Simulation summary

Compound	Symmetry	System	Method	Result
tetraboron carbide	Cm	S incorporated on the C sublattice, on the 2a site with 6 B neighbours at a mean 1.74 Å	HSE06 hybrid DFT	S–B nearest-neighbour bond length for charge -2 1.78 Å; off-centre displacement of the S atom at charge -2 0.86 Å
cubic boron monoarsenide	-	S incorporated on the As sublattice	HSE06 hybrid DFT	S–B nearest-neighbour bond length for charge 0 1.95 Å; off-centre displacement of the S atom at charge 0 0.15 Å
h-boron nitride	P6$_{3}$/mmc	S incorporated on the N sublattice	r²SCAN+rVV10	S–B nearest-neighbour bond length for charge 0 1.82 Å; off-centre displacement of the S atom at charge 0 1.03 Å; S–B nearest-neighbour bond length for charge -1 1.88 Å; off-centre displacement of the S atom at charge -1 1.21 Å